DFT results

Compound & Symmetry & Case & Method & Remark & Result \\
\hline
α-beryllium sulfate & - & calculated at 300 K & r²SCAN & - & phonon frequency at 50% of cumulative κ_lat (grain size 100 nm) 127 cm⁻¹; phonon frequency at 90% of cumulative κ_lat (grain size 100 nm) 255 cm⁻¹ \\
BiCa2O6Y & R3 & calculated at 300 K & r²SCAN & - & size of cubic forces relative to harmonic forces in per cent for classical thermal motion 16; four-phonon percentage of the total scattering rate of heat-carrying phonons 3; wave-like tunneling share of κ_L in percent 4 \\
AgBa4CuO6 & Cmcm & - & r²SCAN & - & high-frequency dielectric constant ε_∞ 5.39; ε_0 − ε_∞ 10.4; n 2.32; double refraction 0.059; sub-bandgap reflectance 0.158; electronic dipole polarizability 30.1 Å³ per formula unit \\
PSbSr2Zn & P21/m & calculated at 300 K & r2SCAN+rVV10 & - & a-axis lattice thermal conductivity 1.5 W/m·K; phonon thermal conductivity along b 3.8 W/m·K; lattice thermal conductivity along the c axis 1.4 W/m·K \\
2H-barium nickelate & P63/mmc & hole-type charge carriers & r2SCAN+U + SOC & - & Seebeck coefficient S at T = 600 K and doping concentration 1e+18 cm⁻³ 839 μV K⁻¹; Seebeck coefficient S at T = 600 K and doping concentration 1e+19 cm⁻³ 641 μV K⁻¹; Seebeck coefficient S at T = 600 K and doping concentration 1e+20 cm⁻³ 443 μV K⁻¹; Seebeck coefficient S at T = 600 K and doping concentration 1e+21 cm⁻³ 252 μV K⁻¹ \\
olivine-type AsLiNiO4 & - & - & r2SCAN+U & - & mean atomic volume 11 Å^3/atom \\
Ni3PtSi4 & P21/m & - & r²SCAN & - & high-energy cut-off of the phonon spectrum 54 meV \\
defect chalcopyrite mercury gallium selenide & - & - & r2SCAN+rVV10 and r2SCAN & signs depend on the cell's orientation & e14 0.27 C/m2; e15 -0.13 C/m2; e31 -0.04 C/m2; e36 0.23 C/m2 \\